First-principles data

Formula, Case, Functional, Remark, Result
gas-phase reaction MoCl5(NHtBu) → MoCl5 + NHtBu, -, a collision-limit estimate on r²SCAN-D4//PBE0-D3(BJ), not checked against measurements, log10 of an upper bound on the high-pressure rate constant in s⁻¹ (200 °C) 3.8; log10 of an upper bound on the high-pressure rate constant in s⁻¹ (300 °C) 6.7; log10 of an upper bound on the high-pressure rate constant in s⁻¹ (400 °C) 8.7
the gas-phase reaction P(CF3)Cl2 → PCl2 + CF3, -, a collision-limit estimate on r²SCAN-D4//PBE0-D3(BJ), not checked against measurements, log10 of an upper bound on the high-pressure rate constant in s⁻¹ (200 °C) -7.3; log10 of an upper bound on the high-pressure rate constant in s⁻¹ (300 °C) -2.7; log10 of an upper bound on the high-pressure rate constant in s⁻¹ (400 °C) 0.6
gas-phase reaction BH2(NMe2) → BH(NMe2) + H, -, a collision-limit estimate on CCSD(T)//PBE0-D3(BJ), not checked against measurements, log10 of an upper bound on the high-pressure rate constant in s⁻¹ (200 °C) -31.9; log10 of an upper bound on the high-pressure rate constant in s⁻¹ (300 °C) -23.3; log10 of an upper bound on the high-pressure rate constant in s⁻¹ (400 °C) -17.2
the gas-phase reaction NI2 → NI + I, -, a collision-limit estimate on ωB97M-V//PBE0-D3(BJ), not checked against measurements, log10 of an upper bound on the high-pressure rate constant in s⁻¹ (200 °C) 3.0; log10 of an upper bound on the high-pressure rate constant in s⁻¹ (300 °C) 5.2; log10 of an upper bound on the high-pressure rate constant in s⁻¹ (400 °C) 6.7
the gas-phase reaction BBr3(thf) → BBr3 + THF, thf: tetrahydrofuran, a collision-limit estimate on PBE0-D3(BJ), not checked against measurements, log10 of an upper bound on the high-pressure rate constant in s⁻¹ (200 °C) 10.5; log10 of an upper bound on the high-pressure rate constant in s⁻¹ (300 °C) 12.0; log10 of an upper bound on the high-pressure rate constant in s⁻¹ (400 °C) 12.9
gas-phase reaction WO2Br2 → WOBr2 + O, -, a collision-limit estimate on PBE0-D3(BJ), not checked against measurements; a ground state's spin is unsure, log10 of an upper bound on the high-pressure rate constant in s⁻¹ (200 °C) -54.2; log10 of an upper bound on the high-pressure rate constant in s⁻¹ (300 °C) -41.6; log10 of an upper bound on the high-pressure rate constant in s⁻¹ (400 °C) -32.8
the gas-phase reaction ZnMe(StBu) → ZnMe + StBu, -, a collision-limit estimate on ωB97M-V//PBE0-D3(BJ), not checked against measurements, log10 of an upper bound on the high-pressure rate constant in s⁻¹ (200 °C) -19.5; log10 of an upper bound on the high-pressure rate constant in s⁻¹ (300 °C) -12.9; log10 of an upper bound on the high-pressure rate constant in s⁻¹ (400 °C) -8.3
gas-phase reaction Ta(SiH3)F4 → Ta(SiH3)F3 + F, -, a collision-limit estimate on ωB97M-V//PBE0-D3(BJ), not checked against measurements, log10 of an upper bound on the high-pressure rate constant in s⁻¹ (200 °C) -45.0; log10 of an upper bound on the high-pressure rate constant in s⁻¹ (300 °C) -34.0; log10 of an upper bound on the high-pressure rate constant in s⁻¹ (400 °C) -26.3
gas-phase reaction SbH2(OiPr) → SbH2 + OiPr, -, a collision-limit estimate on ωB97M(2)//PBE0-D3(BJ), not checked against measurements, log10 of an upper bound on the high-pressure rate constant in s⁻¹ (200 °C) -12.5; log10 of an upper bound on the high-pressure rate constant in s⁻¹ (300 °C) -7.1; log10 of an upper bound on the high-pressure rate constant in s⁻¹ (400 °C) -3.3
the gas-phase reaction Ti(OH)4 → Ti(OH)3 + OH, -, a collision-limit estimate on PBE0-D3(BJ), not checked against measurements, log10 of an upper bound on the high-pressure rate constant in s⁻¹ (200 °C) -28.9; log10 of an upper bound on the high-pressure rate constant in s⁻¹ (300 °C) -20.7; log10 of an upper bound on the high-pressure rate constant in s⁻¹ (400 °C) -15.0
gas-phase reaction SeCl(NMe2) → SeCl + NMe2, -, a collision-limit estimate on ωB97M-V//PBE0-D3(BJ), not checked against measurements, log10 of an upper bound on the high-pressure rate constant in s⁻¹ (200 °C) -6.2; log10 of an upper bound on the high-pressure rate constant in s⁻¹ (300 °C) -1.9; log10 of an upper bound on the high-pressure rate constant in s⁻¹ (400 °C) 1.1
gas-phase reaction MoF(OH)4 → MoF(OH)3 + OH, -, a collision-limit estimate on PBE0-D3(BJ), not checked against measurements, log10 of an upper bound on the high-pressure rate constant in s⁻¹ (200 °C) -18.2; log10 of an upper bound on the high-pressure rate constant in s⁻¹ (300 °C) -11.9; log10 of an upper bound on the high-pressure rate constant in s⁻¹ (400 °C) -7.5
the gas-phase reaction SiH3Me → SiH3 + Me, -, a collision-limit estimate on PBE0-D3(BJ), not checked against measurements, log10 of an upper bound on the high-pressure rate constant in s⁻¹ (200 °C) -21.4; log10 of an upper bound on the high-pressure rate constant in s⁻¹ (300 °C) -14.5; log10 of an upper bound on the high-pressure rate constant in s⁻¹ (400 °C) -9.6
gas-phase reaction Cu(mmp)2 → Cu(mmp) + mmp, mmp: 1-methoxy-2-methyl-2-propoxo, a collision-limit estimate on PBE0-D3(BJ), not checked against measurements, log10 of an upper bound on the high-pressure rate constant in s⁻¹ (200 °C) -14.2; log10 of an upper bound on the high-pressure rate constant in s⁻¹ (300 °C) -7.9; log10 of an upper bound on the high-pressure rate constant in s⁻¹ (400 °C) -3.6
gas-phase reaction BH2(vinyl) → BH2 + vinyl, -, a collision-limit estimate on r²SCAN-D4//PBE0-D3(BJ), not checked against measurements, log10 of an upper bound on the high-pressure rate constant in s⁻¹ (200 °C) -32.3; log10 of an upper bound on the high-pressure rate constant in s⁻¹ (300 °C) -23.4; log10 of an upper bound on the high-pressure rate constant in s⁻¹ (400 °C) -17.1
the gas-phase reaction Rh(allyl)(chd) → Rh(allyl) + chd, "chd: 1,3-cyclohexadiene", a collision-limit estimate on ωB97M(2)//PBE0-D3(BJ), not checked against measurements, log10 of an upper bound on the high-pressure rate constant in s⁻¹ (200 °C) -9.7; log10 of an upper bound on the high-pressure rate constant in s⁻¹ (300 °C) -4.6; log10 of an upper bound on the high-pressure rate constant in s⁻¹ (400 °C) -1.0
the gas-phase reaction [Y(NMe2)3]2 → 2 Y(NMe2)3, -, a collision-limit estimate on ωB97M-V//PBE0-D3(BJ), not checked against measurements, log10 of an upper bound on the high-pressure rate constant in s⁻¹ (200 °C) -8.1; log10 of an upper bound on the high-pressure rate constant in s⁻¹ (300 °C) -3.2; log10 of an upper bound on the high-pressure rate constant in s⁻¹ (400 °C) 0.1
gas-phase reaction SnCl4(thf) → SnCl4 + THF, thf: tetrahydrofuran, a collision-limit estimate on PBE0-D3(BJ), not checked against measurements; at the collision or kT/h limit, log10 of an upper bound on the high-pressure rate constant in s⁻¹ (200 °C) 13.0
gas-phase reaction AlMe2(NHiPr) → AlMe2 + NHiPr, -, a collision-limit estimate on CCSD(T)//PBE0-D3(BJ), not checked against measurements, log10 of an upper bound on the high-pressure rate constant in s⁻¹ (200 °C) -28.2; log10 of an upper bound on the high-pressure rate constant in s⁻¹ (300 °C) -19.8; log10 of an upper bound on the high-pressure rate constant in s⁻¹ (400 °C) -13.9
gas-phase reaction GaCl2(OiPr) → GaCl2 + OiPr, -, a collision-limit estimate on ωB97M(2)//PBE0-D3(BJ), not checked against measurements, log10 of an upper bound on the high-pressure rate constant in s⁻¹ (200 °C) -22.0; log10 of an upper bound on the high-pressure rate constant in s⁻¹ (300 °C) -14.8; log10 of an upper bound on the high-pressure rate constant in s⁻¹ (400 °C) -9.7
gas-phase reaction [IrCl(cod)]2 → 2 IrCl(cod), "cod: 1,5-cyclooctadiene", a collision-limit estimate on r²SCAN-D4//PBE0-D3(BJ), not checked against measurements, log10 of an upper bound on the high-pressure rate constant in s⁻¹ (200 °C) -5.0; log10 of an upper bound on the high-pressure rate constant in s⁻¹ (300 °C) -0.4; log10 of an upper bound on the high-pressure rate constant in s⁻¹ (400 °C) 2.8
gas-phase reaction Ru(EtCp)Me(CO)2 → RuMe(CO)2 + EtCp, -, a collision-limit estimate on r²SCAN-D4//PBE0-D3(BJ), not checked against measurements, log10 of an upper bound on the high-pressure rate constant in s⁻¹ (200 °C) -21.8; log10 of an upper bound on the high-pressure rate constant in s⁻¹ (300 °C) -14.2; log10 of an upper bound on the high-pressure rate constant in s⁻¹ (400 °C) -8.9
gas-phase reaction Hf(NMe2)3(OCH2CF3) → Hf(NMe2)3 + OCH2CF3, -, a collision-limit estimate on ωB97M-V//PBE0-D3(BJ), not checked against measurements, log10 of an upper bound on the high-pressure rate constant in s⁻¹ (200 °C) -38.3; log10 of an upper bound on the high-pressure rate constant in s⁻¹ (300 °C) -28.1; log10 of an upper bound on the high-pressure rate constant in s⁻¹ (400 °C) -20.9
gas-phase reaction InCl2(SH) → InCl2 + SH, -, a collision-limit estimate on ωB97M-V//PBE0-D3(BJ), not checked against measurements, log10 of an upper bound on the high-pressure rate constant in s⁻¹ (200 °C) -15.0; log10 of an upper bound on the high-pressure rate constant in s⁻¹ (300 °C) -9.3; log10 of an upper bound on the high-pressure rate constant in s⁻¹ (400 °C) -5.3
gas-phase reaction RuCpCl(CO)2 → RuCp(CO)2 + Cl, -, a collision-limit estimate on CCSD(T)//PBE0-D3(BJ), not checked against measurements, log10 of an upper bound on the high-pressure rate constant in s⁻¹ (200 °C) -18.5; log10 of an upper bound on the high-pressure rate constant in s⁻¹ (300 °C) -12.3; log10 of an upper bound on the high-pressure rate constant in s⁻¹ (400 °C) -8.0
gas-phase reaction [Be(OtBu)2]2 → 2 Be(OtBu)2, -, a collision-limit estimate on PBE0-D3(BJ), not checked against measurements, log10 of an upper bound on the high-pressure rate constant in s⁻¹ (200 °C) -3.5; log10 of an upper bound on the high-pressure rate constant in s⁻¹ (300 °C) 1.0; log10 of an upper bound on the high-pressure rate constant in s⁻¹ (400 °C) 4.1
gas-phase reaction BiH2(OMe) → BiH2 + OMe, -, a collision-limit estimate on ωB97M(2)//PBE0-D3(BJ), not checked against measurements, log10 of an upper bound on the high-pressure rate constant in s⁻¹ (200 °C) -7.7; log10 of an upper bound on the high-pressure rate constant in s⁻¹ (300 °C) -3.2; log10 of an upper bound on the high-pressure rate constant in s⁻¹ (400 °C) -0.1
gas-phase reaction MoCl5(NiPr2) → MoCl5 + NiPr2, -, a collision-limit estimate on r²SCAN-D4//PBE0-D3(BJ), not checked against measurements; the program warned about an electronic state, log10 of an upper bound on the high-pressure rate constant in s⁻¹ (200 °C) 7.4; log10 of an upper bound on the high-pressure rate constant in s⁻¹ (300 °C) 9.6; log10 of an upper bound on the high-pressure rate constant in s⁻¹ (400 °C) 11.2
gas-phase reaction AlMeCl2 → AlMeCl + Cl, -, a collision-limit estimate on r²SCAN-D4//PBE0-D3(BJ), not checked against measurements, log10 of an upper bound on the high-pressure rate constant in s⁻¹ (200 °C) -36.8; log10 of an upper bound on the high-pressure rate constant in s⁻¹ (300 °C) -27.4; log10 of an upper bound on the high-pressure rate constant in s⁻¹ (400 °C) -20.8
the gas-phase reaction RuF6 → RuF5 + F, -, a collision-limit estimate on CCSD(T)//PBE0-D3(BJ), not checked against measurements, log10 of an upper bound on the high-pressure rate constant in s⁻¹ (200 °C) 0.7; log10 of an upper bound on the high-pressure rate constant in s⁻¹ (300 °C) 3.6; log10 of an upper bound on the high-pressure rate constant in s⁻¹ (400 °C) 5.7
gas-phase reaction [Mg(NEtMe)2]2 → 2 Mg(NEtMe)2, -, a collision-limit estimate on ωB97M-V//PBE0-D3(BJ), not checked against measurements, log10 of an upper bound on the high-pressure rate constant in s⁻¹ (200 °C) -7.4; log10 of an upper bound on the high-pressure rate constant in s⁻¹ (300 °C) -2.5; log10 of an upper bound on the high-pressure rate constant in s⁻¹ (400 °C) 0.9
gas-phase reaction [WCl5]2 → 2 WCl5, -, a collision-limit estimate on CCSD(T)//PBE0-D3(BJ), not checked against measurements; a ground state's spin is unsure; spin-orbit coupling is treated only roughly; at the collision or kT/h limit, log10 of an upper bound on the high-pressure rate constant in s⁻¹ (400 °C) 13.1